Computed values

## PdAgSn<sub>8</sub> in C222
MACE-MPA-0 (machine-learned potential) results
lowest optical phonon at the zone centre (negative if imaginary): 21.76 cm⁻¹

## lithium metagermanate in Cmc2<sub>1</sub>, +0.5% (010) biaxial strain
DFT-r2SCAN results
lowest optical phonon at the zone centre (negative if imaginary): 155.1 cm⁻¹

## RuIr<sub>2</sub>TaO<sub>8</sub> in Cmm2
PET-OMat-S (machine-learned potential) results
lowest optical phonon at the zone centre (negative if imaginary): 112.7 cm⁻¹

## wurtzite indium phosphide
PET-OMAD-S (machine-learned potential) results
lowest optical phonon at the zone centre (negative if imaginary): 52.05 cm⁻¹

## Co<sub>3</sub>Mn in Pm-3m
MEAM (force field) results
lowest optical phonon at the zone centre (negative if imaginary): 182.2 cm⁻¹

## ordered Zr<sub>0.5</sub>Ti<sub>0.5</sub>N in P4/mmm, at 3 gigapascals
PET-OMAD-S (machine-learned potential) results
lowest optical phonon at the zone centre (negative if imaginary): 229.5 cm⁻¹

## ordered Mg<sub>0.5</sub>Zn<sub>0.5</sub>Se in Cm
MACE-MPA-0 (machine-learned potential) results
lowest optical phonon at the zone centre (negative if imaginary): 51.95 cm⁻¹

## ordered Si<sub>0.5</sub>Ge<sub>0.5</sub> in Imm2, +2% (001) biaxial strain
Tersoff (force field) results
lowest optical phonon at the zone centre (negative if imaginary): 115.2 cm⁻¹

## Ag<sub>2</sub>YInSe<sub>4</sub> in I-4
DFT (LDA) results
lowest optical phonon at the zone centre (negative if imaginary): 20.33 cm⁻¹

## CdZnGa<sub>4</sub>O<sub>8</sub> in F-43m
SevenNet-0 (machine-learned potential) results
lowest optical phonon at the zone centre (negative if imaginary): 114.7 cm⁻¹

## Be3ZnO3Se in Pm
AM05 results
remark: doubtful
lowest optical phonon at the zone centre (negative if imaginary): 74.94 cm⁻¹

## HfNb<sub>3</sub>N<sub>4</sub> in P-6m2
PET-OMAD-S (machine-learned potential) results
lowest optical phonon at the zone centre (negative if imaginary): 100.2 cm⁻¹

## Pb<sub>2</sub>HfTiO<sub>6</sub> in Pmm2, +1% (001) biaxial strain
DFT-r2SCAN results
lowest optical phonon at the zone centre (negative if imaginary): -75.89 cm⁻¹

## Ba<sub>2</sub>SrPbO in P4/mmm
PET-MAD-S 1.6 (machine-learned potential) results
lowest optical phonon at the zone centre (negative if imaginary): 53.82 cm⁻¹

## rutile-type iron(II) fluoride, uniaxial strain ∥ [001]: +0.5%
SevenNet-0 (machine-learned potential) results
lowest optical phonon at the zone centre (negative if imaginary): 80.51 cm⁻¹

## titanium dioxide in Fm-3m, fixed ZrO<sub>2</sub> cell
DFT-PBE results
lowest optical phonon at the zone centre (negative if imaginary): -259.7 cm⁻¹

## PbMgS<sub>2</sub> in P3m1
PET-OMat-S (machine-learned potential) results
lowest optical phonon at the zone centre (negative if imaginary): 39.12 cm⁻¹

## Hg<sub>6</sub>SSe<sub>4</sub>Te in P3m1
DFT-PBE results
lowest optical phonon at the zone centre (negative if imaginary): 15.20 cm⁻¹

## Pd4GeSi3 in R3
SevenNet-l3i5 (machine-learned potential) results
lowest optical phonon at the zone centre (negative if imaginary): 68.06 cm⁻¹

## Nb2Si3C5 in P3m1
MACE-MPA-0 (machine-learned potential) results
lowest optical phonon at the zone centre (negative if imaginary): 37.22 cm⁻¹

## Ca<sub>2</sub>TiPbO<sub>6</sub> in Fm-3m
DFT-PBE results
lowest optical phonon at the zone centre (negative if imaginary): -233.3 cm⁻¹
mean electronic relative permittivity: 5.588

## hafnium germanate in Cmmm, under biaxial strain of +3% in the (001) plane, other dimensions fixed
DFT (LDA) results
lowest optical phonon at the zone centre (negative if imaginary): 141.6 cm⁻¹

## ordered Ga<sub>0.75</sub>Al<sub>0.25</sub>As in Amm2, +6.75% shear, axes [100] and [010]
DFT-PBEsol results
lowest optical phonon at the zone centre (negative if imaginary): 54.97 cm⁻¹

## LiCuClBr in P3m1
PET-MAD-S 1.6 (machine-learned potential) results
lowest optical phonon at the zone centre (negative if imaginary): 40.92 cm⁻¹